Computed values

Within HISS+SOC, In3Au6Bi2Sb (#1) (remark: doubtful: it includes the strain energy of another functional's geometry) is found to have an alloy formation enthalpy from the Pm parent compounds InAu2Sb and InAu2Bi of 3.231 meV per atom.